First-principles data

compound; space group; method; mean density of states in a window of roughly ±0.4 eV centred on EF [states/eV per atom]
TiWTa4C6; P3m1; PBE; 0.327